Simulation summary

- BeV2O4 (Pnma, no. 62): r2SCAN calculated min. direct gap 0.26 eV
- GdAu2 (P6/mmm, no. 191): r2SCAN volume 22.0 Å3/atom
- Ta2Ir (P6_3/mmc, no. 194): r2SCAN formation enthalpy -0.33 eV per atom
- Li3SrMnN3 (R-3, no. 148): r2SCAN mass density 3.67 g/cm3, energy above the convex hull of competing phases -21 meV per atom, cohesive energy (E_coh) 3.78 eV per atom
- YMnO4 (I4_1/amd, no. 141): PBE maximum magnetic moment on an individual atom 1.34 μB, net magnetization 0.00 T, energy by which FM order is favored over the best competing order -16 meV per magnetic atom
- TlBF4 (F-43m): r2SCAN mass density 4.43 g/cm3, energy above the convex hull of competing phases 83 meV per atom, cohesive energy (E_coh) 4.71 eV per atom
- perovskite CsCaH3, gap: G0W0, wavelength: 589, thickness: 500: r2SCAN calculated Kane parameter Ep for the transition across the lowest direct bandgap 2.59 eV
- NpOSe (P4/nmm, no. 129): r2SCAN (remark: the magnetic order is undecided) net magnetic moment μ 1.00 μB per atom
- NaCdBi (P-62m): r2SCAN mass density 6.76 g/cm3, cohesive energy (E_coh) 1.78 eV per atom, Fermi-level density of states 0.23 per eV per atom
- Be3Al2Si5C8 (R3m, no. 160): HSE06 calculated min. direct gap 2.87 eV
- Mn3Rh4Bi (R-3m): r²SCAN+rVV10 mass density 10.85 g/cm3, energy above the convex hull of competing phases -11 meV per atom, cohesive energy (E_coh) 4.90 eV per atom, Fermi-level density of states 0.20 per eV per atom
- TlCuOF (I2_12_12_1, no. 24): r²SCAN+rVV10 formation enthalpy -1.06 eV per atom